First-principles data

* Ge₆SiC in P3m1, biaxial ε_∥ = +0.75%, (0001) plane: r2SCAN D(E) averaged from about 0.2 eV below to about 0.2 eV above E_F 0.058 states/eV per atom, strain energy 1.356 meV atom⁻¹, direction-averaged in-plane stress σ_ip (positive for tension) 1.446 GPa
* RuPb₂ in I4/mcm, at p = 6 GPa: HSE06 D(E) averaged from about 0.2 eV below to about 0.2 eV above E_F 0.499 states/eV per atom
* BaAg₂Al in R3̄m: LDA D(E) averaged from about 0.2 eV below to about 0.2 eV above E_F 0.546 states/eV per atom, ⟨v_F⟩ 5.775 10⁵ m/s
* Ti4PdInC2 in P-6m2: MS-B86bl D(E) averaged from about 0.2 eV below to about 0.2 eV above E_F 0.674 states/eV per atom
* Rh2CuAl in Fm-3m: HISS D(E) averaged from about 0.2 eV below to about 0.2 eV above E_F 0.401 states/eV per atom, ⟨v_F⟩ 8.385 10⁵ m/s
* Li₃Tl in Fm3̄m: PBEsol+SOC D(E) averaged from about 0.2 eV below to about 0.2 eV above E_F 0.392 states/eV per atom, ⟨v_F⟩ 7.913 10⁵ m/s
* Fe₄Ir in I4/m, [110] axis strained uniaxially by +3%: vdW-DF-C09 D(E) averaged from about 0.2 eV below to about 0.2 eV above E_F 0.844 states/eV per atom, spin polarization around the Fermi energy 14.79 %, largest local magnetic moment (spin contribution) 2.616 μ_B
* B19 WIr, biaxial ε_∥ = -2.25%, (010) plane: r²SCAN+rVV10 D(E) averaged from about 0.2 eV below to about 0.2 eV above E_F 0.563 states/eV per atom, ⟨v_F⟩ 6.094 10⁵ m/s, strain energy 39.27 meV atom⁻¹, direction-averaged in-plane stress σ_ip (positive for tension) -19.18 GPa
* WNb in Fd3̄m: PBEsol D(E) averaged from about 0.2 eV below to about 0.2 eV above E_F 0.656 states/eV per atom, ⟨v_F⟩ 7.205 10⁵ m/s, intraband plasma frequency ω_p (isotropic average) 8.156 eV, product of resistivity and electron mean free path, averaged over directions 6.678 10⁻¹⁶ Ω m²
* C11b Zr₂Pd, [110], [001] shear strain component = +3%: HSE06 D(E) averaged from about 0.2 eV below to about 0.2 eV above E_F 0.525 states/eV per atom, ⟨v_F⟩ 5.595 10⁵ m/s, strain energy 3.600 meV atom⁻¹, τ_shear 1.958 GPa
* L21 ScPd₂In, fixed TiPd₂In cell: r2SCAN D(E) averaged from about 0.2 eV below to about 0.2 eV above E_F 0.451 states/eV per atom, ⟨v_F⟩ 6.907 10⁵ m/s, intraband plasma frequency ω_p (isotropic average) 6.028 eV, product of resistivity and electron mean free path, averaged over directions 9.675 10⁻¹⁶ Ω m²
* Ag₄SrAs₂ in R3̄m: PBEsol D(E) averaged from about 0.2 eV below to about 0.2 eV above E_F 0.125 states/eV per atom
* TaW3CN3 in Pmm2, on the lattice of VW3CN3: r²SCAN+SOC D(E) averaged from about 0.2 eV below to about 0.2 eV above E_F 0.330 states/eV per atom
* Ti₂Mo₂Rh in I4/mmm: WC D(E) averaged from about 0.2 eV below to about 0.2 eV above E_F 0.475 states/eV per atom
* zirconium monosulfide in P4/nmm: PBEsol D(E) averaged from about 0.2 eV below to about 0.2 eV above E_F 0.663 states/eV per atom
* Ba₂VO₄ in I4/mmm, biaxial ε_∥ = +2%, (100) plane: vdW-DF2 D(E) averaged from about 0.2 eV below to about 0.2 eV above E_F 0.479 states/eV per atom, spin polarization around the Fermi energy 96.10 %, largest local magnetic moment (spin contribution) 0.913 μ_B